DFT results

Ga<sub>3</sub>V<sub>3</sub>N<sub>8</sub> (P-6, hexagonal), biaxial ε<sub>∥</sub> = -1%, (0001) plane
functional: DFT-PBEsol
strain-induced change in total energy: 2.333 meV per atom
mean biaxial stress (tension positive): -2.724 GPa

PdNiSi2 (Pmn21), -2% biaxial strain in the (100) plane
functional: PET-MAD-S 1.6 (machine-learned potential)
strain-induced change in total energy: 5.631 meV per atom
mean biaxial stress (tension positive): -3.297 GPa

WMoS<sub>3</sub>Se (Cm, monoclinic), biaxial ε<sub>∥</sub> = +1.5%, (100) plane
functional: SevenNet-0+D3(BJ) (machine-learned potential)
strain-induced change in total energy: 6.291 meV per atom
mean biaxial stress (tension positive): 3.693 GPa

SnGeSeTe (R3m, rhombohedral), ε = +3% along [0001], all other strain components zero
functional: vdW-DF-cx
strain-induced change in total energy: 3.541 meV per atom
σ<sub>uniaxial</sub> (tensile > 0): 1.395 GPa

monoclinic Sr<sub>2</sub>ZnWO<sub>6</sub>, biaxial ε<sub>∥</sub> = -0.75%, (001) plane
functional: WC
strain-induced change in total energy: 0.863 meV per atom
mean biaxial stress (tension positive): -1.481 GPa

GeSi5 (C2/m), -1.5% uniaxial strain along [010]
functional: GFN1-xTB (tight binding)
strain-induced change in total energy: 1.903 meV per atom
σ<sub>uniaxial</sub> (tensile > 0): -1.857 GPa

SnSb<sub>2</sub>Te<sub>4</sub>, sheet, -1.5% in-plane biaxial strain
functional: PET-MAD-S 1.6 (machine-learned potential)
strain-induced change in total energy: 2.534 meV per atom
average in-plane stress (tensile positive): -1.192 N/m

HfPtSi (F-43m, cubic), biaxial ε<sub>∥</sub> = -1%, (110) plane
functional: DFT-PBE
strain-induced change in total energy: 3.351 meV per atom
mean biaxial stress (tension positive): -2.853 GPa

ordered Sn<sub>0.3125</sub>Ge<sub>0.6875</sub> (Pm, monoclinic), biaxial ε<sub>∥</sub> = +1.6%, (001) plane
functional: PET-OMat-S (machine-learned potential)
strain-induced change in total energy: 4.671 meV per atom
mean biaxial stress (tension positive): 1.643 GPa

cubic BP, biaxial ε<sub>∥</sub> = -4.5%, (111) plane
functional: DFT-PBEsol
strain-induced change in total energy: 73.62 meV per atom
mean biaxial stress (tension positive): -24.50 GPa

Hf<sub>2</sub>TiSe<sub>4</sub>Te<sub>2</sub> (P3m1, trigonal), biaxial ε<sub>∥</sub> = +2.4%, (0001) plane
functional: PBE+D3(BJ)
strain-induced change in total energy: 8.473 meV per atom
mean biaxial stress (tension positive): 2.365 GPa

NaAgCl<sub>2</sub> (P4/mmm, tetragonal), +2.4% (110) biaxial strain, out-of-plane dimension fixed
functional: DFT-PBEsol
strain-induced change in total energy: 5.808 meV per atom
mean biaxial stress (tension positive): 1.921 GPa

TaW<sub>2</sub>Mo<sub>3</sub>C<sub>6</sub> (P3m1, trigonal), biaxial ε<sub>∥</sub> = +1.5%, (0001) plane
functional: PET-MAD-S 1.6 (machine-learned potential)
strain-induced change in total energy: 9.970 meV per atom
mean biaxial stress (tension positive): 9.941 GPa

NaNbCl<sub>6</sub>, sheet, -3% in-plane biaxial strain
functional: DFT-PBEsol
remark: doubtful
strain-induced change in total energy: 2.190 meV per atom

HfSSe (C2/m, monoclinic), [010], [001] shear strain component = +2.25%
functional: r2SCAN+rVV10
strain-induced change in total energy: 2.119 meV per atom
shearing stress (τ): 1.261 GPa

Ga<sub>6</sub>Al<sub>2</sub>NP<sub>7</sub> (Pm, monoclinic), biaxial ε<sub>∥</sub> = +1.6%, (100) plane
functional: MACE-MPA-0+D3(BJ) (machine-learned potential)
strain-induced change in total energy: 4.847 meV per atom
mean biaxial stress (tension positive): 2.528 GPa

HfZrTi<sub>2</sub>Si<sub>4</sub> (Pm, monoclinic), +2.25% (010) biaxial strain, out-of-plane dimension fixed
functional: SevenNet-l3i5 (machine-learned potential)
strain-induced change in total energy: 16.11 meV per atom
mean biaxial stress (tension positive): 6.615 GPa

Ge3Si (P-6m2), -2% uniaxial strain along [0001]
functional: DFT-PBEsol
strain-induced change in total energy: 4.472 meV per atom
σ<sub>uniaxial</sub> (tensile > 0): -3.234 GPa

D019 Ti<sub>3</sub>Ga, biaxial ε<sub>∥</sub> = -1.5%, (0001) plane
functional: DFT-PBEsol
strain-induced change in total energy: 6.005 meV per atom
mean biaxial stress (tension positive): -4.255 GPa

ordered W<sub>0.5</sub>Mo<sub>0.5</sub> (Ama2, orthorhombic), +3.6% (010) biaxial strain, out-of-plane dimension fixed
functional: PET-OMAD-S (machine-learned potential)
strain-induced change in total energy: 73.73 meV per atom
mean biaxial stress (tension positive): 19.32 GPa

GeScSbSe<sub>4</sub> (I-4m2, tetragonal), ε = +2.4% along [001], all other strain components zero
functional: PET-OMat-S (machine-learned potential)
strain-induced change in total energy: 4.772 meV per atom
σ<sub>uniaxial</sub> (tensile > 0): 2.378 GPa

ZrNCl, sheet, uniaxially strained in-plane by +1.5%, normal to a shortest lattice vector, remaining dimensions unchanged
functional: SevenNet-0 (machine-learned potential)
strain-induced change in total energy: 1.513 meV per atom
uniaxial membrane stress (negative in compression): 1.656 N/m

InGa<sub>2</sub>AlAs<sub>4</sub> (R3m, rhombohedral), uniaxially strained by -2% along [0001]
functional: GFN1-xTB (tight binding)
strain-induced change in total energy: 2.376 meV per atom
σ<sub>uniaxial</sub> (tensile > 0): -1.617 GPa

Zr3O (P6322), -1.5% uniaxial strain along [11-20], other dimensions held
functional: MACE-MPA-0 (machine-learned potential)
strain-induced change in total energy: 2.978 meV per atom
σ<sub>uniaxial</sub> (tensile > 0): -3.483 GPa